Computed values

| Compound | System | Method | Remark | Electron affinity [eV] |
|---|---|---|---|---|
| HfS2 | nanosheet, biaxial strain ε∥ = +1.5% | DFT (PBE) | - | 5.0 |
| GeSb2Se4 | sheet | r²SCAN+rVV10 | doubtful | 4.7 |
| Sn2SSe | nanosheet | DFT (PBE) | - | 3.3 |
| InSe | sheet, +1% biaxial strain in its plane | AM05 | - | 4.5 |
| WTiMoS6 | sheet | PW91 | - | 5.9 |
| NbWReS6 | sheet, +1% uniaxial strain in its plane, at right angles to a shortest lattice vector, other dimensions held | DFT (PBE) | - | 4.5 |
| SbGaSe2Te | nanosheet, biaxial strain ε∥ = -0.5% | DFT (PBEsol) | doubtful | 4.3 |
| TiSnS4 | nanosheet, biaxial strain ε∥ = +1.2% | DFT (r2SCAN) | - | 6.4 |